Simulation summary

Calculations on Sr2ScTaO6 in C2/m with WC yield a calculated smallest direct gap of 3.410 eV. With HSE06@PBE, we obtain for MgZnSSe in #156 (at 3 GPa) a calculated smallest direct gap of 3.136 eV. With r2SCAN, we obtain for Ga2NAs in #115 (+2.25% shear strain between [100] and [001]) a calculated band gap of 0.00 eV. Calculations on SnSi4Ge5 in #8 with GFN1-xTB (tight binding) yield a volume of 23.9 Å³/atom. Calculations on CoNi2Cu2 in #160 (at 5 GPa) with EAM (force field) yield a volume of 11.0 Å³/atom. With PBEsol, we obtain for Ag3Cd in #194 (+0.75% uniaxial strain along [0001]) a volume of 17.4 Å³/atom. Calculations on SnWSe4 in P2/m with LDA yield a density of states within about 0.2 eV of the Fermi level of 0.391 states/eV per atom. Calculations on HfVO4 in P4/mmm with revPBE yield a density of states within about 0.2 eV of the Fermi level of 0.326 states/eV per atom, a spin polarisation near the Fermi level of 100 % and a largest spin moment on one atom of 1.064 μB.